Calculated properties

Q: What does PET-MAD-S 1.6 (machine-learned potential) give for tetragonal AgCaLaMg [P4mm]?
A: The volume per atom is 28.8 Å3/atom.

Task: estimate the GGA-PBEsol result for monoclinic CoRh4(100) surface [C2/m] (11.4 Å film).
Answer: density of states within about 0.2 eV of the Fermi energy 1.560 states/eV per atom, spin polarization near EF -8.85 % and largest local magnetic moment (spin contribution) 1.767 μB

Q: What does r2SCAN+SOC give for hexagonal Sb2ZnZr6(10-10) surface [P-62m] (6.6 Å film)?
A: The workfunction is 3.68 eV.

Task: estimate the SOGGA result for tetragonal InLa2Pt3Si4 [P-4m2].
Answer: density of states within about 0.4 eV of the Fermi energy 0.316 states/eV per atom

Q: What does HSEsol give for ZrTiN [C2/m]?
A: The calculated E_gap is 0.00 eV.

Q: What does r²SCAN give for a substitutional Pd impurity at the Ta site (Pd_Ta) in γ′-Co3Ta (1 in 8)?
A: The density of states within about 0.4 eV of the Fermi energy is 0.706 states/eV per atom, the spin polarization near EF is -81.71 %, the net μ_spin per cell is 19 μB and the largest local magnetic moment (spin contribution) is 1.224 μB.

Q: What does PET-OMat-S (machine-learned potential) give for tetragonal AuCaZn3 [I4mm]?
A: The volume per atom is 20.0 Å3/atom.

Q: What does HSE give for TaNbC [P3m1]?
A: The density of states within about 0.2 eV of the Fermi energy is 0.203 states/eV per atom.

Q: What does vdW-DF-C09 give for a sheet of Hf2TaS3Se3?
A: The workfunction is 5.15 eV.

Task: estimate the GGA-PBEsol result for the (010) surface of Mg2CuNiGe2 [Ibam] (6.2 Å film).
Answer: surface energy 0.91 J/m^2

Q: What does HISS give for monoclinic HgISbTe(010) surface [Cm] (6.4 Å film)?
A: The IP is 5.60 eV.

Task: estimate the GGA-PBEsol result for orthorhombic Au5Cu6Mn(001) surface [Immm] (11.8 Å film).
Answer: workfunction 4.86 eV

Task: estimate the r2SCAN+SOC result for monoclinic Br6GeMn2 [C2/m].
Answer: largest local magnetic moment (spin contribution) 4.513 μB and largest orbital moment magnitude on any atom 0.006 μB

Q: What does DFT-LDA give for trigonal Al3As2GaSb2 [P3m1] (remark: doubtful: it includes the strain energy of another functional's geometry)?
A: The ΔEf is -0.24 eV atom⁻¹.

Q: What does r2SCAN+D3(BJ)+SOC give for trigonal AgCu2Sb2Sr [P-3m1]?
A: The density of states within about 0.4 eV of the Fermi energy is 0.390 states/eV per atom.

Task: estimate the r2SCAN+D3(BJ)+SOC result for a substitutional Cl impurity at the Se site (Cl_Se) (site 1 of 2) in monoclinic SbSc5Se4 [C2/m] (1 in 12) (remark: doubtful: it includes the strain energy of another functional's geometry).
Answer: substitution energy 0.89 eV